Computed values

- Pd<sub>2</sub>AuCu (P4/mmm, tetragonal): rev-vdW-DF2 electronic density of states near the Fermi level (within about 0.2 eV) 0.805 states/eV per atom, average band velocity magnitude at E<sub>F</sub> 3.931 10⁵ m/s